[DFT (PBE)] MgGa (space group P4/mmm): incompressibility = 46 GPa
[DFT (PBE)] Cs2LiGdI6 (space group P63mc): largest site-resolved magnetic moment = 6.91 μ_B, net magnetization = 0.18 T, magnetic energy difference ΔE = E_other − EFM (lowest-energy other order) = 0.0 meV per magnetic atom
[DFT (r2SCAN)] NaLaPb (space group Pnma): calculated E_gap = 0.00 eV
[DFT (r2SCAN)] GdPdAgIn (space group F4̄3m): incompressibility = 95 GPa
[DFT (PBE)] Sc2Ni2Sn (space group P4/mbm): E_f = -0.61 eV atom⁻¹
[DFT (PBE)] α-Ga2O3 (space group R-3c): crystallographic density Dx = 6.19 g/cm3, cohesive energy (E_coh) = 4.72 eV atom⁻¹ [measured: density 6.4762 g/cm³ (α (corundum), 297 K, X-ray density); Ga2O3 (C2/m): cohesive energy 4.94 eV per atom (heats of formation)]
[DFT (r2SCAN)] CsRuO₃ (space group Pbcm): net magnetic moment μ = 0.60 Bohr magnetons per atom
[DFT (r2SCAN)] MnN₂ (space group C222): largest site-resolved magnetic moment = 3.47 μ_B, net magnetization = 0.00 T, magnetic energy difference ΔE = E_other − EFM (lowest-energy other order) = -414 meV per magnetic atom